{"compound": "Al3 O7 Pm1 Sr1", "space_group": "Cmm2", "method": "r2SCAN", "me*[010] [mₑ]": 0.48, "a-axis electron effective mass [mₑ]": 0.48, "electron mass parallel to the c-axis [mₑ]": 0.52}
{"compound": "Na2GeIr2S6", "space_group": "C2/m", "method": "r2SCAN", "effective electron mass at 6° to the a* axis [mₑ]": 1.3, "me*[010] [mₑ]": 1.4, "effective electron mass at 6° to the c direction [mₑ]": 3.3}
{"compound": "Br4 Cl3 Nb3 Se1", "space_group": "P3m1", "method": "r2SCAN+rVV10", "in-plane electron effective mass m*ab [mₑ]": 6.3, "electron mass parallel to the c-axis [mₑ]": 1.7}
{"compound": "AgMg2GaTe4", "space_group": "I-42m", "method": "r2SCAN+rVV10", "in-plane electron effective mass m*ab [mₑ]": 0.23, "electron mass parallel to the c-axis [mₑ]": 0.28}
{"compound": "NaPr(SeO4)2", "space_group": "P-1", "method": "r2SCAN", "me* at 13° from [110] [mₑ]": 0.56, "effective electron mass at 13° to the c direction [mₑ]": 0.62, "me* at 15° from [1−10] [mₑ]": 0.65}
{"compound": "C11H10Cl2N2O4", "space_group": "P-1", "method": "r2SCAN+rVV10", "me* at 21° from [111] [mₑ]": 2.1, "me* at 20° from [1−1−1] [mₑ]": 20, "me* at 15° from [01−1] [mₑ]": 38}
{"compound": "B1 Ba2 H1 N2", "space_group": "Pnma", "method": "r2SCAN", "me*[010] [mₑ]": 0.64, "a-axis electron effective mass [mₑ]": 1.2, "electron mass parallel to the c-axis [mₑ]": 1.6}
{"compound": "Br2 Cl2 O1 Ta1 Tl1", "space_group": "C2", "method": "r2SCAN+rVV10", "electron mass parallel to the c-axis [mₑ]": 0.43, "me*[010] [mₑ]": 1.1}
{"compound": "Br2 Cs2 I4 V1", "space_group": "P-1", "method": "r2SCAN+U+rVV10", "electron effective mass at 8° from the b axis [mₑ]": 2.4, "effective electron mass at 14° to the a* axis [mₑ]": 3.0, "effective electron mass at 9° to the ab-plane normal [mₑ]": 11}
{"compound": "C26H10F2N4Se2", "space_group": "P-1", "method": "r2SCAN+rVV10", "effective electron mass at 7° to the a* axis [mₑ]": 0.84, "me* at 8° from [01−1] [mₑ]": 2.8, "me* at 5° from [011] [mₑ]": 29}
{"compound": "Br7 Cs1 Na2 Pb2", "space_group": "I4/mmm", "method": "r2SCAN+rVV10", "in-plane electron effective mass m*ab [mₑ]": 0.23, "electron mass parallel to the c-axis [mₑ]": 2.2}
{"compound": "glaserite-type K1.5Na0.5SeO4", "space_group": "P-3m1", "method": "r2SCAN", "in-plane electron effective mass m*ab [mₑ]": 0.56, "electron mass parallel to the c-axis [mₑ]": 0.61}
{"compound": "Be1 Cd1 Se2", "space_group": "Pmn2_1", "method": "r2SCAN", "me*[010] [mₑ]": 0.17, "electron mass parallel to the c-axis [mₑ]": 0.21, "a-axis electron effective mass [mₑ]": 0.23}
{"compound": "Cs2 Hf1 O3", "space_group": "Cmcm", "method": "r2SCAN", "a-axis electron effective mass [mₑ]": 0.62, "electron mass parallel to the c-axis [mₑ]": 0.63, "me*[010] [mₑ]": 3.7}
{"compound": "C15H15N5O4", "space_group": "P-1", "method": "r2SCAN+rVV10", "me* at 18° from [1−1−1] [mₑ]": 10, "me* at 18° from [110] [mₑ]": 23, "me* at 17° from [101] [mₑ]": 48}
{"compound": "At2 H1 Np1", "space_group": "R3m", "method": "r2SCAN+rVV10", "in-plane electron effective mass m*ab [mₑ]": 5.9, "electron mass parallel to the c-axis [mₑ]": 2.0}